DFT results

Q: What does M06-HF give for NaAu2As (No. 63) (remark: doubtful: the step to a band edge, which was taken from another method's bands, may not hold here)?
A: The calculated minimum direct energy gap is 5.448 eV.

Q: What does B3LYP give for ordered Si0.5Ge0.5 (No. 115) (+1% (100) biaxial strain)?
A: The calculated minimum direct energy gap is 1.719 eV and the optical transition energy (median) is 5.061 eV.

Task: estimate the vdW-DF2 result for Ca4SiGeO8 (No. 65) (remark: doubtful: it includes the strain energy of another functional's geometry).
Answer: E_form -2.87 eV per atom

Task: estimate the EAM (force field) result for Cu3Ta13 (Amm2).
Answer: bulk modulus 148 GPa

Task: estimate the rVV10 result for COSe (No. 160) (+3% (10-10) biaxial strain) (remark: doubtful).
Answer: hole effective mass mh* harmonically averaged over directions 2.118 m₀

Q: What does PET-OMAD-S (machine-learned potential) give for In4Sn4SbP3 (No. 215) (remark: without LO-TO splitting)?
A: The top zone-centre optical mode is 149 cm^-1.

Q: What does r2SCAN+D3(BJ) give for alpha-N (No. 205) (remark: doubtful: the pseudopotential, basis or grid may have caused an error)?
A: The hole effective mass mh* harmonically averaged over directions is 7.480 m₀.

Task: estimate the SCAN0 result for CdGeN2 (I-42d).
Answer: atomic volume 12.8 Å³ per atom